DFT results

rutile GeO2 [P42/mnm], Nb substituting for Ge, 1 in 16 by vdW-DF → net spin magnetization integrated over the cell 0.926 μ_B, largest local spin magnetic moment μ_spin 0.677 μ_B
Mg3PtGa3Ge2 [No. 189], (10-10) surface, 11.7 Å thin film by r2SCAN+D3(BJ) → specific surface energy 1.05 J m⁻²
InSiTe3, atomically thin sheet by DFT-PBEsol → effective mass of electrons 0.30 m_e
La5IrGa2 [Pbam], (100) surface, 19.8 Å film by DFT-PBEsol → computed VBM–CBM gap 0.00 eV
U2RhSi3 [P6/mmm], neutral C interstitial, 36-atom cell, from the pure elements by SevenNet-l3i5 (machine-learned potential) → formation energy 0.43 eV
ZrPtGa2 [No. 62], (001) surface, 9.8 Å thin film by DFT-PBEsol → specific surface energy 2.00 J m⁻²
Ba2LaZrO6 [No. 12], La_{Ba}[0], 30 atoms per supercell, pure elements as reference by DFT (r2SCAN) → formation energy -3.75 eV
KTlSe2 [I4/mcm], (100) surface, 12.0 Å film by TASK → IP 5.90 eV
Ag3Cu2Al2 [No. 160], (11-20) surface, 4.2 Å thin film by DFT-PBEsol → work function 4.54 eV
Fe4Rh5Zn [No. 123], (110) surface, 6.3 Å thin film by DFT (r2SCAN) → mean NN distance 2.537 Å, film thickness t from the outermost nuclear positions 4.436 Å, minimum nearest-neighbour distance 2.490 Å
Au5Ag7 [Pmm2], neutral Ag vacancy (site 2 of 5), 36-atom cell by hybrid DFT (HSE06) → near-Fermi-level density of states (DOS, window half-width ≈ 0.4 eV) 0.236 states/eV per atom
AcOH [R-3m], (10-10) surface, 4.8 Å film by HISS → computed VBM–CBM gap 2.73 eV
Au3Ag [P-6m2], (11-20) surface, 4.3 Å film by DFT (r2SCAN) → mean NN distance 2.802 Å, film thickness t from the outermost nuclear positions 2.805 Å, minimum nearest-neighbour distance 2.781 Å
UPt [R-3m], (11-20) surface, 8.5 Å film by hybrid DFT (HSE06) → computed VBM–CBM gap 0.00 eV [measured: bulk UPt (phase not stated): band gap 0 eV (a metal, no gap)]
MgLaNO [No. 29] by HISS → computed smallest direct gap 3.005 eV
InGaB2As4 [No. 1], V_{Ga}[0], 32 atoms per supercell, pure elements as reference by DFT (r2SCAN) → formation energy 2.40 eV